crystal & space group & system & method & lowest HSE06 optical phonon frequency at Γ (negative if imaginary) [cm-1] & HSE06 highest zone-center phonon frequency without the non-analytical correction [cm-1] & wavenumber of the softest cell-doubling phonon with the HSE06 hybrid functional (negative when imaginary) [cm-1] & frequency of the most unstable phonon mode in HSE06 (negative, or 0 if all modes are stable) [cm-1] & HSE06 maximum phonon frequency ω$_{max}$ [cm-1] \\
\hline
magnesium protactinium oxide MgPa$_2$O$_6$ & Immm, #71 & element: Mg & harmonic phonons in HSE06 (as a correction to r2SCAN's) & 79 & 685 & -137 & -137 & 708 \\